First-principles data

Task: estimate the r²SCAN+rVV10 result for amorphous Zr-Ba-O-N (cation ratio Zr:Ba = 53:47, N/(N+O) = 0.3) (remark: a learned potential made the glass).
Answer: volumetric mass density 5.343 g/cm3, Young's modulus 69.891 GPa, avg. CN of cations 5.822, average bond distance 2.456 Å and formation energy E_f -2.774 eV/atom